DFT results

harmonic transition-state theory on optB88-vdW//rev-vdW-DF2 run on reaction HCHO* → HCO* + H* on Ir(111) precovered with 1.9 hfac per nm², 1.61 nm² cell, hfac: hexafluoroacetylacetonate (remark: the same calculation in rev-vdW-DF2 missed its lab check on clean surfaces' barriers; the saddle is mainly another motion than the bond's breaking) finished: log10 of the forward rate constant in s⁻¹ (200 °C) = 10.4, log10 of the forward rate constant in s⁻¹ (300 °C) = 10.9, log10 of the forward rate constant in s⁻¹ (400 °C) = 11.2, log10 of the backward rate constant in s⁻¹ (300 °C, per site at unit coverages) = 4.8
harmonic transition-state theory on RPBE//rev-vdW-DF2 run on reaction HCl* → Cl* + H* on Al/Rh-terminated RhAl(110) precovered with 8.9 O per nm², A = 1.01 nm² (remark: the surface itself rearranges; an adsorbed state may be short-lived; only a state on top of the layer, and a chemisorbed one may have been missed; the saddle has no imaginary mode on a rigid slab; may include a further rebuilding of the surface) finished: log10 of the forward rate constant in s⁻¹ (200 °C) = 11.0, log10 of the forward rate constant in s⁻¹ (300 °C) = 11.2, log10 of the forward rate constant in s⁻¹ (400 °C) = 11.3
harmonic transition-state theory on rev-vdW-DF2 run on Ti(N(CH3)2)2Cl2* → Ti(N(CH3)2)Cl2* + N(CH3)2* over Si/Ti-terminated Ti5Si3(0001) (remark: this method missed its lab check on barriers; the program warned about an electronic state; the barrier may be far too high, as the path may not begin at the reactant's lowest pose; it probably has a faster way to split) finished: log10 of the forward rate constant in s⁻¹ (200 °C) = 7.6, log10 of the forward rate constant in s⁻¹ (300 °C) = 8.5, log10 of the forward rate constant in s⁻¹ (400 °C) = 9.2, log10 of the backward rate constant in s⁻¹ (300 °C, per site at unit coverages) = -1.0, log10 of the reaction probability per collision from the gas (300 °C) = 0.0
harmonic transition-state theory on rev-vdW-DF2 run on the reaction CH3C(CH)O* → CH3C(C)O* + H* on Al-terminated RuAl(100) (remark: this method missed its lab check on barriers) finished: log10 of the forward rate constant in s⁻¹ (200 °C) = -0.9, log10 of the forward rate constant in s⁻¹ (300 °C) = 1.4, log10 of the forward rate constant in s⁻¹ (400 °C) = 3.1, log10 of the backward rate constant in s⁻¹ (300 °C, per site at unit coverages) = 3.3
harmonic transition-state theory on rev-vdW-DF2 run on Hf(NH)Br*-to-Hf(HBr)N* step over the Hf/N-terminated HfN(100) facet (remark: this method missed its lab check on barriers; the path's real top is probably higher; only an estimate, as no saddle converged) finished: log10 of the forward rate constant in s⁻¹ (200 °C) = -21.6, log10 of the forward rate constant in s⁻¹ (300 °C) = -15.4, log10 of the forward rate constant in s⁻¹ (400 °C) = -11.1, log10 of the backward rate constant in s⁻¹ (300 °C) = 12.4
harmonic transition-state theory on r²SCAN+rVV10//rev-vdW-DF2 run on the reaction Ru(PhEt)* → Ru(cyclo[C(CH2CH2)CHCHCHCHCH])* + H* on Ru(10-15) precovered with 13.3 O per nm², 1.35 nm² cell, PhEt: ethylbenzene (remark: the same calculation in rev-vdW-DF2 missed its lab check on clean surfaces' barriers; the surface itself rearranges; the search may have missed a lower arrangement of the layer) finished: log10 of the forward rate constant in s⁻¹ (200 °C) = -10.4, log10 of the forward rate constant in s⁻¹ (300 °C) = -6.5, log10 of the forward rate constant in s⁻¹ (400 °C) = -3.8
harmonic transition-state theory on RPBE//rev-vdW-DF2 run on reaction Rh(hfac)(CO)2* + O* → Rh(CO)2* + CF3C(O)2CHC(CF3)O* on Rh(211) precovered with 5.6 O per nm², 1.78 nm² cell, hfac: hexafluoroacetylacetonate (remark: the layer rearranges into a higher form than its reference, and a lower one may exist; the barrier may be too low, as DFT didn't follow the whole path; DFT didn't follow the whole path; may be too fast, as any rise to the separated fragments isn't counted) finished: log10 of the forward rate constant in s⁻¹ (200 °C, per site at unit coverages) = -6.8, log10 of the forward rate constant in s⁻¹ (300 °C, per site at unit coverages) = -3.5, log10 of the forward rate constant in s⁻¹ (400 °C, per site at unit coverages) = -1.1
harmonic transition-state theory on optB88-vdW//rev-vdW-DF2 run on SiCl4(ads) → SiCl3(ads) + Cl(ads) on Si-terminated tetragonal MoSi2(112), CO-precovered at 8.1 nm⁻², A = 1.24 nm² (remark: the same calculation in rev-vdW-DF2 missed its lab check on clean surfaces' barriers; the surface itself rearranges; the layer rearranges into a lower form than its reference; an adsorbed state may be short-lived; the layer has a lower arrangement that the search missed; counts from the reactant's rearranged layer; the top may be too high, as its layer is in a higher form than the reactant's; may include a further rebuilding of the surface; may be too fast, as any rise to the separated fragments isn't counted) finished: log10 of the forward rate constant in s⁻¹ (200 °C) = 0.5, log10 of the forward rate constant in s⁻¹ (300 °C) = 2.5, log10 of the forward rate constant in s⁻¹ (400 °C) = 3.9
harmonic transition-state theory on RPBE//rev-vdW-DF2 run on dissociation of adsorbed SiH3Cl into adsorbed SiH3 and adsorbed Cl on Ni-terminated δ-Ni2Si(100), axes ordered b < a < c, at a PF3 precoverage of 2.9 nm⁻², A = 1.05 nm² (remark: an adsorbed state may be short-lived; it may split as it lands; the barrier may be too high, as the path starts above the reactants' lowest state; the layer rearranges into a higher form than its reference, and a lower one may exist) finished: log10 of the forward rate constant in s⁻¹ (200 °C) = 2.5, log10 of the forward rate constant in s⁻¹ (300 °C) = 4.3, log10 of the forward rate constant in s⁻¹ (400 °C) = 5.5
harmonic transition-state theory on r²SCAN+rVV10//rev-vdW-DF2 run on MoO2I2* dissociation to MoOI2* + O* on NH/Mo(321) with 12.6 NH species/nm², A = 1.11 nm² (remark: the same calculation in rev-vdW-DF2 missed its lab check on clean surfaces' barriers; it may split as it lands; the barrier may be too high, as the path starts above the reactants' lowest state; the layer rearranges into a higher form than its reference, and a lower one may exist; may be too fast, as any rise to the separated fragments isn't counted) finished: log10 of the forward rate constant in s⁻¹ (200 °C) = 0.5, log10 of the forward rate constant in s⁻¹ (300 °C) = 2.5, log10 of the forward rate constant in s⁻¹ (400 °C) = 3.9
harmonic transition-state theory on rev-vdW-DF2 run on reaction Al(N(CH3)2)3Cl* → Al(N(CH3)2)3* + Cl* on Al/Cu-terminated θ-CuAl2(101) (remark: this method missed its lab check on barriers; the surface itself rearranges) finished: log10 of the forward rate constant in s⁻¹ (200 °C) = 5.4, log10 of the forward rate constant in s⁻¹ (300 °C) = 6.9, log10 of the forward rate constant in s⁻¹ (400 °C) = 8.0
harmonic transition-state theory on RPBE//rev-vdW-DF2 run on dissociation of Mo(NH)(PF3)* into Mo(PF3)* and NH* on Mo/N-terminated β-Mo2N(001) (remark: close to its periodic image, so may depend on the cell's size; only an estimate, as no saddle converged) finished: log10 of the forward rate constant in s⁻¹ (200 °C) = 10.4, log10 of the forward rate constant in s⁻¹ (300 °C) = 11.0, log10 of the forward rate constant in s⁻¹ (400 °C) = 11.4, log10 of the backward rate constant in s⁻¹ (300 °C, per site at unit coverages) = 11.9
harmonic transition-state theory on rev-vdW-DF2 run on reaction Ni(CH3CH(CH2)CH3)Cl* → Ni(CH3C(CH2)CH3)Cl* + H* on Al-terminated NiAl(100) (remark: this method missed its lab check on barriers; the barrier may be too low, as DFT didn't follow the whole path) finished: log10 of the forward rate constant in s⁻¹ (200 °C) = 10.1, log10 of the forward rate constant in s⁻¹ (300 °C) = 10.6, log10 of the forward rate constant in s⁻¹ (400 °C) = 11.0
harmonic transition-state theory on optB88-vdW//rev-vdW-DF2 run on SiH2I2* → SiH2I* + I* step on Si-terminated CoSi2(111) at a CH2CHCH2 precoverage of 6.3 nm⁻², A = 1.12 nm² (remark: the same calculation in rev-vdW-DF2 missed its lab check on clean surfaces' barriers; the surface itself rearranges; the search may have missed a lower arrangement of the layer; a lower path may have been missed; no saddle, and the path may rise further) finished: log10 of the forward rate constant in s⁻¹ (200 °C) = -8.7, log10 of the forward rate constant in s⁻¹ (300 °C) = -4.7, log10 of the forward rate constant in s⁻¹ (400 °C) = -1.9, log10 of the reaction probability per collision from the gas (300 °C, if the layer doesn't block it) = -16.3
harmonic transition-state theory on optB88-vdW//rev-vdW-DF2 run on the reaction Al(EtCp)I* → AlI* + (EtCp)* on Al/Ir-terminated IrAl(110) (remark: the same calculation in rev-vdW-DF2 missed its lab check on barriers; an adsorbate's ring lies on the surface, and has nearly left its metal) finished: log10 of the forward rate constant in s⁻¹ (200 °C) = 11.2, log10 of the forward rate constant in s⁻¹ (300 °C) = 11.6, log10 of the forward rate constant in s⁻¹ (400 °C) = 11.9
harmonic transition-state theory on rev-vdW-DF2 run on the reaction Pt(Cp)* + O* → Pt* + cyclo[CH(O)CHCHCHCH]* on Pt(111) (remark: this method missed its lab check on barriers; the saddle is only one stage's, and another may be higher; a much lower path may exist; DFT didn't follow the whole path) finished: log10 of the forward rate constant in s⁻¹ (200 °C, per site at unit coverages) = -3.2, log10 of the forward rate constant in s⁻¹ (300 °C, per site at unit coverages) = -0.6, log10 of the forward rate constant in s⁻¹ (400 °C, per site at unit coverages) = 1.2, log10 of the backward rate constant in s⁻¹ (300 °C, per site at unit coverages) = 3.4
harmonic transition-state theory on RPBE//rev-vdW-DF2 run on ZrCpCl3* + AlH2* → ZrCpCl2* + AlH2Cl* on Al-terminated D0_23-ZrAl3(110) (remark: the barrier may be too low, as DFT didn't follow the whole path) finished: log10 of the forward rate constant in s⁻¹ (200 °C, per site at unit coverages) = 9.8, log10 of the forward rate constant in s⁻¹ (300 °C, per site at unit coverages) = 10.2, log10 of the forward rate constant in s⁻¹ (400 °C, per site at unit coverages) = 10.6, log10 of the backward rate constant in s⁻¹ (300 °C, per site at unit coverages) = 3.0
harmonic transition-state theory on r²SCAN+rVV10//rev-vdW-DF2 run on surface reaction ZrF4* + H* ⟶ ZrF3* + HF* over a ZrSi2(021) slab with Si termination, in the c < a < b axis setting (remark: the same calculation in rev-vdW-DF2 missed its lab check on barriers; the path's real top is probably higher; only an estimate, as no saddle converged) finished: log10 of the forward rate constant in s⁻¹ (200 °C, per site at unit coverages) = -8.6, log10 of the forward rate constant in s⁻¹ (300 °C, per site at unit coverages) = -4.5, log10 of the forward rate constant in s⁻¹ (400 °C, per site at unit coverages) = -1.6, log10 of the backward rate constant in s⁻¹ (300 °C, per site at unit coverages) = 8.4
harmonic transition-state theory on RPBE//rev-vdW-DF2 run on reaction Al(iPr-amd)(C2H5)* → Al(C2H5)* + iPr-amd* on Al/Cu-terminated η2-CuAl(001) (axes b < c < a), iPr-amd: N,N'-diisopropylacetamidinate (remark: a much lower path may exist) finished: log10 of the forward rate constant in s⁻¹ (200 °C) = 4.8, log10 of the forward rate constant in s⁻¹ (300 °C) = 6.6, log10 of the forward rate constant in s⁻¹ (400 °C) = 7.8, log10 of the backward rate constant in s⁻¹ (300 °C, per site at unit coverages) = 1.3
harmonic transition-state theory on RPBE//rev-vdW-DF2 run on reaction N2* → 2 N* on Si-terminated Mo5Si3(110) finished: log10 of the forward rate constant in s⁻¹ (200 °C) = -4.8, log10 of the forward rate constant in s⁻¹ (300 °C) = -1.9, log10 of the forward rate constant in s⁻¹ (400 °C) = 0.2, log10 of the backward rate constant in s⁻¹ (300 °C, per site at unit coverages) = -9.9, log10 of the reaction probability per collision from the gas (300 °C) = -17.4
harmonic transition-state theory on RPBE//rev-vdW-DF2 run on SiH4* + F* → SiH3* + HF* at the Si-terminated (10-12) facet of NbSi2 with 16.3 F per nm² already preadsorbed, A = 1.53 nm² (remark: the surface itself rearranges; it may split as it lands; the layer rearranges into a higher form than its reference, and a lower one may exist; the layer has a lower arrangement that the search missed; may include a further rebuilding of the surface; only an estimate, as no saddle converged) finished: log10 of the forward rate constant in s⁻¹ (200 °C, per site at unit coverages) = -15.0, log10 of the forward rate constant in s⁻¹ (300 °C, per site at unit coverages) = -10.1, log10 of the forward rate constant in s⁻¹ (400 °C, per site at unit coverages) = -6.7
harmonic transition-state theory on RPBE//rev-vdW-DF2 run on fragmentation of adsorbed TiF4 into adsorbed TiF3 and one fluorine adatom on the Si-terminated (111) face of C54 TiSi2 precovered with hydrogen at an areal density of 17.6 atoms/nm², A = 1.36 nm² (remark: the surface itself rearranges; the layer has a lower arrangement that the search missed; the layer rearranges into a higher form than its reference, and a lower one may exist; the search may have missed a lower arrangement of the layer; may include a further rebuilding of the surface; may be too fast, as any rise to the separated fragments isn't counted; the reactant is unbound in this method, so this means little) finished: log10 of the forward rate constant in s⁻¹ (200 °C) = -2.2, log10 of the forward rate constant in s⁻¹ (300 °C) = 0.1, log10 of the forward rate constant in s⁻¹ (400 °C) = 1.7
harmonic transition-state theory on optB88-vdW//rev-vdW-DF2 run on decomposition of surface-bound SiH3Cl to surface-bound SiH2Cl and H on Si-terminated MnP-type RhSi(011) (b < a < c) bearing a Cl precoverage of 8.8 per nm², A = 1.58 nm² (remark: the same calculation in rev-vdW-DF2 missed its lab check on clean surfaces' barriers) finished: log10 of the forward rate constant in s⁻¹ (200 °C) = 4.0, log10 of the forward rate constant in s⁻¹ (300 °C) = 5.2, log10 of the forward rate constant in s⁻¹ (400 °C) = 6.1, log10 of the reaction probability per collision from the gas (300 °C, if the layer doesn't block it) = -7.2
harmonic transition-state theory on r²SCAN+rVV10//rev-vdW-DF2 run on the reaction NiCp(NO)* → Ni(NO)* + (Cp)* on Ni/Si-terminated NiSi(111) precovered with 2.6 H per nm², 1.16 nm² cell (remark: the same calculation in rev-vdW-DF2 missed its lab check on clean surfaces' barriers; DFT didn't follow the whole path; may be too fast, as any rise to the separated fragments isn't counted) finished: log10 of the forward rate constant in s⁻¹ (200 °C) = 0.5, log10 of the forward rate constant in s⁻¹ (300 °C) = 2.6, log10 of the forward rate constant in s⁻¹ (400 °C) = 4.2, log10 of the reaction probability per collision from the gas (300 °C, if the layer doesn't block it) = 0.0
harmonic transition-state theory on rev-vdW-DF2 run on Si3H8(ads) → SiH3SiH2(ads) + SiH3(ads) on Mo3Si(110) (Si termination, O precoverage 17.0 nm⁻²), A = 1.35 nm² (remark: this method missed its lab check on clean surfaces' barriers; the surface itself rearranges; the layer rearranges into a lower form than its reference; an adsorbed state may be short-lived; it may split as it lands; the layer has a lower arrangement that the search missed; the program warned about an electronic state; counts from the reactant's rearranged layer; the top may be too high, as its layer is in a higher form than the reactant's; the search may have missed a lower arrangement of the layer; may include a further rebuilding of the surface; no saddle, and the path may rise further) finished: log10 of the forward rate constant in s⁻¹ (200 °C) = -17.1, log10 of the forward rate constant in s⁻¹ (300 °C) = -11.6, log10 of the forward rate constant in s⁻¹ (400 °C) = -7.8
harmonic transition-state theory on RPBE//rev-vdW-DF2 run on Al–CH3CH(CH2)CH3 bond scission in adsorbed Al(CH3CH(CH2)CH3)2(EtCp) giving Al(CH3CH(CH2)CH3)(EtCp)* + CH3CH(CH2)CH3* on CoAl(110) with mixed Al/Co termination (remark: the program warned about an electronic state; an adsorbate's ring lies on the surface, and has nearly left its metal) finished: log10 of the forward rate constant in s⁻¹ (200 °C) = 9.5, log10 of the forward rate constant in s⁻¹ (300 °C) = 10.0, log10 of the forward rate constant in s⁻¹ (400 °C) = 10.4, log10 of the backward rate constant in s⁻¹ (300 °C, per site at unit coverages) = 3.1
harmonic transition-state theory on r²SCAN+rVV10//rev-vdW-DF2 run on Ta(CH3)3Cl2* → Ta(CH3)2Cl2* + CH3* on Si/TaSi2(10-12) (Si-terminated substrate, 11.8 added Si/nm²), A = 1.53 nm² (remark: the same calculation in rev-vdW-DF2 missed its lab check on clean surfaces' barriers; the surface itself rearranges; no saddle, as the path falls straight to the products; may be too fast, as any rise to the separated fragments isn't counted; further bonds break past the saddle) finished: log10 of the forward rate constant in s⁻¹ (200 °C) = 13.0, log10 of the forward rate constant in s⁻¹ (300 °C) = 13.1, log10 of the forward rate constant in s⁻¹ (400 °C) = 13.1, log10 of the reaction probability per collision from the gas (300 °C) = 0.0
harmonic transition-state theory on optB88-vdW//rev-vdW-DF2 run on reaction AlH(iPr-amd)* → AlH* + iPr-amd* on Al-terminated Ni2Al3(10-11), iPr-amd: N,N'-diisopropylacetamidinate (remark: the same calculation in rev-vdW-DF2 missed its lab check on barriers) finished: log10 of the forward rate constant in s⁻¹ (200 °C) = -1.1, log10 of the forward rate constant in s⁻¹ (300 °C) = 1.5, log10 of the forward rate constant in s⁻¹ (400 °C) = 3.3, log10 of the backward rate constant in s⁻¹ (300 °C, per site at unit coverages) = -0.4